First-principles data

In experiments on the (001) surface of MgO (Fm-3m), the surface energy is 1.2 J/m² ((001) face, extrapolated to 0 K, cleavage or contact angle). MACE-MPA-0 (machine-learned potential) gives the (001) surface of MgO in Fm-3m (16.8 Å film) a surface energy of 0.70 J m-2. PET-OMAD-S (machine-learned potential) predicts that the (001) surface of NbSi6W2 in C2/m, monoclinic (13.5 Å thick film) has a surface energy of 2.71 J m-2. PBE predicts that the (001) surface of Th2S3-type Ti2O3 in Pnma (8.2 Å film) has a surface energy of 1.69 J m-2. LDA predicts that the (11-20) surface of ordered In0.25Al0.75N in P3m1, trigonal (4.8 Å thick film) (remark: doubtful: it includes the strain energy of another functional's geometry) has a surface energy of 2.09 J m-2. SevenNet-0 (machine-learned potential) predicts that the (100) surface of InSb in Imm2 (14.0 Å film) has a surface energy of 0.20 J m-2. PBE gives the (100) surface of Co2Fe3Ni in Cmmm, orthorhombic (5.7 Å thick film) (remark: doubtful: it includes the strain energy of another functional's geometry) a surface energy of 2.58 J m-2. PET-MAD-S 1.6 (machine-learned potential) gives the (11-20) surface of CNNbTi in R3m, rhombohedral (9.2 Å thick film) a surface energy of 3.13 J m-2. PBE predicts that the (11-20) surface of CoO2Pt in R-3m, rhombohedral (8.6 Å thick film) has a surface energy of 1.54 J m-2. SevenNet-l3i5 (machine-learned potential) gives the (010) surface of Sc2Se3 in Pnma, orthorhombic (3.8 Å thick film) a surface energy of 0.26 J m-2. r2SCAN+rVV10 gives the (100) surface of SiTi in Cmmm, orthorhombic (5.4 Å thick film) a surface energy of 1.85 J m-2. PBEsol predicts that the (11-20) surface of MgGeN2 in P3m1 (4.8 Å film) has a surface energy of 1.41 J m-2. r2SCAN predicts that the (11-20) surface of HfNb2VC4 in R3m (7.9 Å film) (remark: doubtful: it includes the strain energy of another functional's geometry) has a surface energy of 3.23 J m-2. PET-OMat-S (machine-learned potential) predicts that the (001) surface of ordered In0.5Ga0.5Bi in P-4m2, tetragonal (14.2 Å thick film) has a surface energy of 0.17 J m-2. LDA predicts that the (11-20) surface of MoN2Zr in P-6m2, hexagonal (9.0 Å thick film) (remark: doubtful: it includes the strain energy of another functional's geometry) has a surface energy of 2.12 J m-2. MACE-MPA-0 (machine-learned potential) predicts that the (110) surface of chalcopyrite GaLiSe2 (8.3 Å thick film) has a surface energy of 0.38 J m-2. MACE-MPA-0 (machine-learned potential) predicts that the (010) surface of La4S5O in Cm (4.3 Å film) has a surface energy of 0.54 J m-2.